## C6* (ring) → C6* (chain) on RuAl(100) (Al-terminated), chain-C6: a chain of bare carbon atoms, ring-C6: a ring of bare carbon atoms
r²SCAN+rVV10//rev-vdW-DF2 results
remark: the same calculation in rev-vdW-DF2 missed its lab check
activation barrier from the adsorbed reactant: 0.60 eV

## isolated neutral Br–Rh atom pair, Φ = V/V_C, with V_C the bare-nucleus Coulomb repulsion, lowest electronic state found
scalar-relativistic r²SCAN results
remark: not checked against measurements; the basis may hold a barely bound electron too tightly
screening function (0.35 Å apart): 0.100
screening function (0.4 Å apart): 0.0806

## clean W(110) surface, reaction MoCl5 → MoCl4* + Cl* at a full inhibitor layer of CF3COOH (bound by CF3COOH → C2OF3* + O* + ½ H2; 3.4 per nm²), supercell area of 1.48 nm²
rev-vdW-DF2//r²SCAN+rVV10 results
remark: not checked against measurements
reaction energy (from the separated reactants to the adsorbed products): -0.64 eV

## decomposition of chemisorbed or physisorbed SiCl4 to surface-bound SiCl3 and Cl on Co/Si-terminated CoSi2(110)
harmonic transition-state theory on RPBE//rev-vdW-DF2 results
remark: the saddle is mainly another motion than the bond's breaking
log10 of the backward rate constant in s⁻¹ (300 °C, per site at unit coverages): 0.5
log10 of the reaction probability per collision from the gas (300 °C): -13.3

## the gas-phase dissociative electron attachment e⁻ + IrO2H2 → Ir(O)H2 + O⁻
ωB97M-V//ωB97X-D3(BJ) results
remark: not checked against measurements; unsure, as CCSD(T) disagrees
thermochemical threshold energy at 0 K: 3.09 eV

## Cu (Fm-3m), stretched along [111] with all other stress components relaxed to a constant 2 GPa hydrostatic tension, stress and strain in excess of their hydrostatic values
r²SCAN results
remark: past the first instability in r2SCAN
true tensile stress (at 12.5% tensile strain): 18.8 GPa
true tensile stress (at 15% tensile strain): 20.5 GPa
true tensile stress (at 15.6% tensile strain): 20.7 GPa
true tensile stress (at 16.2% tensile strain): 21.0 GPa
true tensile stress (at 17.5% tensile strain): 21.4 GPa
true tensile stress (at 20% tensile strain): 22.0 GPa

## Co (P63/mmc), cleavage fracture on a (0001) plane decorated with Ti_Co substitutional defects, 1 Ti per 4 primitive in-plane unit cells (planar density 4.78 × 10¹⁴ cm⁻²), electrically neutral cell, fracture plane between layers initially 1.98 Å apart
GGA-PBEsol results
rigid separation energy (at a rigid opening of 0.25 Å): 0.395 J/m²
rigid separation energy (at a rigid opening of 0.45 Å): 1.024 J/m²
rigid separation energy (at a rigid opening of 0.56 Å): 1.406 J/m²
rigid separation energy (at a rigid opening of 0.65 Å): 1.721 J/m²
rigid separation energy (at a rigid opening of 0.9 Å): 2.543 J/m²
rigid separation energy (at a rigid opening of 1.4 Å): 3.774 J/m²

## TaSi2 (tantalum silicide) (P6222), silicon interstitial (Si_i)
RPBE + transition-state theory with r²SCAN vibrations results
remark: the same calculation in r2SCAN missed its lab check on diffusion in compounds
log10 of the defect's own diffusion coefficient in cm²/s at 300 °C (in the basal plane): -5.8

## diamond cubic Si (Fd-3m), B on Si's site next to N on Si's site, charge -1, spin 1/2, about C3v symmetry, nucleus: Si with 4 Si at 2.36 Å, 5.59 Å from the atom with the most spin, mean of 3 alike
r²SCAN on HSE06 geometries results
remark: sensitive to the k-mesh
net spin on the atom (in its Voronoi cell): 0.017 electrons

## splitting of CHOH* into co-products CH* and OH* on the (0001) face of ruthenium
harmonic transition-state theory on optB88-vdW//rev-vdW-DF2 results
remark: the same calculation in rev-vdW-DF2 missed its lab check on barriers
log10 of the forward rate constant in s⁻¹ (200 °C): 10.4
log10 of the forward rate constant in s⁻¹ (300 °C): 10.9
log10 of the forward rate constant in s⁻¹ (400 °C): 11.3
log10 of the backward rate constant in s⁻¹ (300 °C, per site at unit coverages): -0.6

## isolated neutral Kr–Kr diatomic system, energies in the center-of-mass system, collision at zero impact parameter, lowest state found
scalar-relativistic CCSD(T) results
remark: the same calculation in r2SCAN missed its lab check on noble gases' repulsion below 80 eV
distance of closest approach (at 1 eV): 2.682 Å
distance of closest approach (at 3 eV): 2.349 Å
distance of closest approach (at 10 eV): 1.955 Å
distance of closest approach (at 30 eV): 1.572 Å
distance of closest approach (at 100 eV): 1.172 Å
distance of closest approach (at 300 eV): 0.876 Å

## AlN(10-10) (clean surface), surface Al atom (bonded to 3 N, and to F of the adsorbate; 0.1 Å below the adsorbate-free surface's top heavy atom; one of 2 alike) beside reacted SiF4 (split into F3Si (on Al and N) and F (on Al)), coverage 1.08 × 10¹⁴ cm⁻²
PBEsol ΔSCF on r²SCAN+rVV10 geometries results
remark: its lab check passed, but had no case like this; other products may be lower
core-level Al 2p3/2 binding-energy shift (relative to the substrate's own line): 0.85 eV